Calculations on Cs3NaAu4 (I-43m, cubic) with r²SCAN yield a formation energy per atom of -0.26 eV per atom. With PBEsol, we obtain for CoNb8N9 (P-6m2, hexagonal) a formation energy per atom of -1.17 eV per atom. Calculations on CaHg3As6O18Br2 (P-1, triclinic) with r2SCAN+rVV10 yield a formation energy per atom of -1.36 eV per atom. Calculations on MgIn2S4 (Imma) with r²SCAN yield a formation energy per atom of -1.04 eV per atom.